{"formula": "Ti3C2As", "sg": "P63/mmc", "xc": "r2SCAN", "density [g/cm³]": 5.51, "energy above competing phases [meV/atom]": -5, "cohesive energy [eV/atom]": 6.37, "states at Fermi level [per eV per atom]": 0.57}
{"formula": "SrSn2Bi", "sg": "R-3m", "xc": "r2SCAN", "density [g/cm³]": 7.16, "energy above competing phases [meV/atom]": 85, "cohesive energy [eV/atom]": 3.05, "states at Fermi level [per eV per atom]": 0.41}
{"formula": "CsSc16N16", "sg": "Cmmm", "xc": "r2SCAN", "density [g/cm³]": 3.96, "energy above competing phases [meV/atom]": 91, "cohesive energy [eV/atom]": 6.32, "states at Fermi level [per eV per atom]": 0.08}
{"formula": "(NH4)3RbSn4Cl12", "sg": "P1", "xc": "r2SCAN", "density [g/cm³]": 2.52, "energy above competing phases [meV/atom]": 1, "cohesive energy [eV/atom]": 3.19}
{"formula": "CsPd4As2", "sg": "Cmmm", "xc": "r2SCAN", "density [g/cm³]": 7.61, "energy above competing phases [meV/atom]": 13, "cohesive energy [eV/atom]": 3.70, "states at Fermi level [per eV per atom]": 0.64}
{"formula": "Ni5Cu2Zn6", "sg": "I-43m", "xc": "r2SCAN", "density [g/cm³]": 8.65, "energy above competing phases [meV/atom]": 94, "cohesive energy [eV/atom]": 3.19, "states at Fermi level [per eV per atom]": 0.43}
{"formula": "Mg3CdS4", "sg": "Pmn21", "xc": "r2SCAN+rVV10", "density [g/cm³]": 2.83, "energy above competing phases [meV/atom]": 36, "cohesive energy [eV/atom]": 3.81}
{"formula": "ErCoSi", "sg": "P4/nmm", "xc": "r2SCAN", "density [g/cm³]": 8.30, "states at Fermi level [per eV per atom]": 0.438}
{"formula": "Hf6Pd16Al7", "sg": "Fm-3m", "xc": "r2SCAN", "density [g/cm³]": 10.67, "energy above competing phases [meV/atom]": -1, "cohesive energy [eV/atom]": 5.31, "states at Fermi level [per eV per atom]": 0.47}
{"formula": "Hf3Os2Ag2", "sg": "I4/mmm", "xc": "PBEsol", "density [g/cm³]": 15.62, "energy above competing phases [meV/atom]": 39, "states at Fermi level [per eV per atom]": 0.32}
{"formula": "Ba3Nb2O7(O2)", "sg": "Cm", "xc": "r2SCAN", "density [g/cm³]": 5.45, "energy above competing phases [meV/atom]": 71, "cohesive energy [eV/atom]": 6.09}
{"formula": "YInAs", "sg": "P4/nmm", "xc": "r2SCAN", "density [g/cm³]": 6.26, "energy above competing phases [meV/atom]": 206, "cohesive energy [eV/atom]": 4.14, "states at Fermi level [per eV per atom]": 0.29}
{"formula": "BiZnO2Cl", "sg": "P4mm", "xc": "r2SCAN", "density [g/cm³]": 6.34, "energy above competing phases [meV/atom]": 29, "cohesive energy [eV/atom]": 3.62}
{"formula": "Pd4Sn", "sg": "R-3m", "xc": "r2SCAN", "density [g/cm³]": 11.43, "energy above competing phases [meV/atom]": 17, "cohesive energy [eV/atom]": 4.33, "states at Fermi level [per eV per atom]": 0.69}
{"formula": "Rb4Cd2WO2F10", "sg": "Pm", "xc": "r2SCAN+rVV10", "density [g/cm³]": 4.87, "energy above competing phases [meV/atom]": 80, "cohesive energy [eV/atom]": 4.27}
{"formula": "SmPd2Pb", "sg": "Pmma", "xc": "r2SCAN", "density [g/cm³]": 10.71, "energy above competing phases [meV/atom]": 19, "states at Fermi level [per eV per atom]": 0.41}
{"formula": "Ni9Au2O13", "sg": "Pm", "xc": "r2SCAN", "density [g/cm³]": 7.65, "energy above competing phases [meV/atom]": 30, "cohesive energy [eV/atom]": 4.56, "states at Fermi level [per eV per atom]": 0.19}
{"formula": "Li3Ga3N4", "sg": "R3m", "xc": "r2SCAN", "density [g/cm³]": 4.76, "energy above competing phases [meV/atom]": 62, "cohesive energy [eV/atom]": 3.84}
{"formula": "LiP3H2", "sg": "Cc", "xc": "r2SCAN", "density [g/cm³]": 1.65, "energy above competing phases [meV/atom]": 36, "cohesive energy [eV/atom]": 2.96}
{"formula": "YN", "sg": "Cmmm", "xc": "r2SCAN", "density [g/cm³]": 5.29, "cohesive energy [eV/atom]": 6.20, "experimental value": "YN (Fm-3m): density = 5.89 g/cm³ (X-ray density), cohesive energy = 1197 kJ/mol (heats of formation)"}
{"formula": "Ni3Al3Si4", "sg": "Im-3m", "xc": "r2SCAN", "density [g/cm³]": 4.61, "energy above competing phases [meV/atom]": 134, "cohesive energy [eV/atom]": 4.68, "states at Fermi level [per eV per atom]": 0.15}
{"formula": "Co3Pd", "sg": "P63/mmc", "xc": "r2SCAN", "density [g/cm³]": 9.89, "energy above competing phases [meV/atom]": 24, "cohesive energy [eV/atom]": 4.56, "states at Fermi level [per eV per atom]": 0.44}
{"formula": "SrNb2Se4", "sg": "Pmmn", "xc": "r2SCAN", "density [g/cm³]": 5.81, "energy above competing phases [meV/atom]": 25, "cohesive energy [eV/atom]": 4.93}
{"formula": "Na3LiSi3B9", "sg": "R-3m", "xc": "r2SCAN", "density [g/cm³]": 2.10, "energy above competing phases [meV/atom]": 27, "cohesive energy [eV/atom]": 4.80}